InAl<sub>4</sub>As<sub>4</sub>Sb (Imm2) by DFT (r2SCAN) -> calculated lowest direct bandgap 1.347 eV